First-principles data

Task: estimate the r2SCAN result for YLuO3 in P3m1 (+2.4% uniaxial strain along [0001]).
Answer: volume 13.3 Å³/atom

Q: What does revPBE give for wurtzite AlN (ε = +1.6% along [0001], all other strain components zero)?
A: The electron effective mass is 0.28 m_e.